Computed values

Crystal & Space group & Method & Optical birefringence & Refractive index \\
\hline
Bi2InS4Cl & C2/m, monoclinic & r2SCAN, of the electrons alone & 0.264 & 3.014 \\
TaO2I & Cmcm, orthorhombic & r2SCAN, of the electrons alone, at long wavelengths & 0.537 & 2.350 \\
KAgSe & P4/nmm, tetragonal & r2SCAN, of the electrons alone, at long wavelengths & 0.251 & 2.349 \\
RbTlSb2Te4 & C2, monoclinic & r2SCAN, of the electrons alone & 1.166 & 3.272 \\
Tl4IBr3 & Im-3m & r2SCAN, of the electrons alone & 0.000 & 2.432 \\
PbBi2Te2Se2 & R-3m & r2SCAN, of the electrons alone, at long wavelengths & 0.663 & 4.333 \\
K2SeS2 & Cmc21 & r2SCAN, of the electrons alone, at long wavelengths & 0.582 & 2.139 \\
TaSF3 & Immm, orthorhombic & r2SCAN, of the electrons alone, at long wavelengths & 2.705 & 2.903 \\